DFT results

ZrTiMoO6 (Pc, monoclinic) by r2SCAN+U shifted to the HSE06 gap => refractive index extrapolated to infinite wavelength 2.45, ion-clamped dielectric constant 5.98, 589 nm refractive index 2.40, static electronic birefringence 0.138, 589 nm birefringence 0.285, E_onset (direct absorption, α = 1/μm) 1.75 eV
Tl2InUI6 (R3) by r2SCAN+U => hole effective mass in the ab plane 4.1 mₑ, hole effective mass along c 7.0 mₑ
Tl2Pb2NpO6 (C2/m, monoclinic) by r2SCAN meta-GGA => Np-projected spin moment magnitude from a calculation with spin-orbit coupling 0.92 μB, net spin moment with SOC 0.95 μB per formula unit
HfCoIrZn (F-43m) by r2SCAN meta-GGA => Hf 5d contribution to N(E_F) in states per eV per Hf atom 0.31, Co 3d contribution to N(E_F) in states per eV per Co atom 0.34, Ir 5d contribution to N(E_F) in states per eV per Ir atom 0.21, Zn 3d contribution to N(E_F) in states per eV per Zn atom 0.010
YMg2Pd9 (P4/mmm, tetragonal) by r2SCAN meta-GGA => wavelength of the reflectance dip 670 nm, reflectance at the local minimum of the reflection spectrum 50 %
EuHBr (P4/nmm, tetragonal) by r2SCAN meta-GGA => hole effective mass in the ab plane 36 mₑ
RbSmGeSe4 (P212121) by r2SCAN+rVV10 => hole effective mass along [010] 0.26 mₑ, effective hole mass parallel to a 3.3 mₑ, hole effective mass along c 8.1 mₑ
MgIn3Sn (P2_1/c, monoclinic) by r2SCAN meta-GGA => ρλ product along the least favorable axis 19.8 ×10⁻¹⁶ Ω m²